First-principles data

Crystal; Space group; System; measured; Method; Remark; Magnetic moment [Bohr magnetons per atom]
tetragonal V2Al5Fe; P-4m2; -; -; PBEsol; not the ground state; 0.35
tetragonal Ni6RhCo; P4/mmm; -; -; WC; -; 0.84
trigonal NdAlSi2; P-3m1; -; -; HISS; -; 0.78
rhombohedral CrMoSi3C5; R3m; -; -; vdW-DF2; -; 0.20
Fe4CoSi2; R-3m; on the lattice of Fe4CoGe2; -; PBEsol; -; 1.19
rhombohedral CdGd3O; R-3m; -; -; r2SCAN; -; 0.00
Al2Co5Ni; I4/mmm; -; -; r2SCAN; -; 0.93
Hf2Fe2In; P4/mbm; on the lattice of Ti2Fe2In; -; r2SCAN; -; 0.60
orthorhombic Fe5Pt4Ni; Pmmm; (001) biaxial strain, ε = +2.4%; -; r2SCAN; -; 1.81
Sc2MnAlO6; R3; -; -; AM05; -; 0.40
PtPdNiGa; Pmmm; -; -; HSE12s; -; 0.24
TlRuCrO6; P312; -; -; HSE06; doubtful; 0.11
monoclinic Pt7Ni3; C2/m; ↑↓↑↓ spin stacking of (010) planes; -; BEEF-vdW; -; 0.00
orthorhombic MgLa2Co2; Cmmm; -1.2% [001] uniaxial strain; -; BEEF-vdW; -; 0.28
tetragonal GdVO4; I4_1/amd; +0.5% [110] uniaxial strain; -; r2SCAN; -; 1.17
Cu2MnHfS4; Fmm2; -; -; r2SCAN; -; 0.00
orthorhombic CaFeSi2; Cmcm; P = 10 GPa; -; r2SCAN; -; 0.00
KErO2; R-3m; +1.6% uniaxial strain along [0001]; -; HSE06; -; 0.75
orthorhombic AgFe2SbTe4; Fmm2; -; -; LDA; not the ground state; 0.80
TiCr2MnO8; Cm; -; -; PBEsol; -; 0.58
tetragonal TiFe2In; P4/mmm; spin spiral, turn angle 90°; -; r2SCAN; -; 0.00
tetragonal CoPd4Zn; P4/mmm; P = 12 GPa; -; HSE06; -; 0.48
RuCo3Ag; R3m; at 4 GPa; -; r2SCAN; -; 1.32
cubic Ti3Ru; Fm-3m; P = 2.5 GPa; -; SCAN; -; 0.74
monoclinic Cr2Pd3Pt5; Pm; ferromagnetic; -; OFR2; -; 0.57
D03 Mn3Si; -; -; -; LDA; -; 0.34
C15 ZrFe2; Fd-3m; -1.5% biaxial (001) strain at constant perpendicular cell length; unstrained ZrFe2 (MgCu2 type, Fd-3m): saturation moment per atom = 1.03 μB; AM05; -; 0.94
trigonal Cs2LiCrF6; P-3m1; -; -; MS-B86bl; -; 0.30
tetragonal Fe2PtNi3; P4/mmm; (001) biaxial strain, ε = -0.8%; -; PBEsol; -; 1.21
Re2SSeTe2; R3m; -; -; r2SCAN; -; 0.31
tetragonal VGeO4; I4_1md; -; -; HSE06; -; 0.17
Co5Cu3; R-3m; -; -; MVS; -; 1.15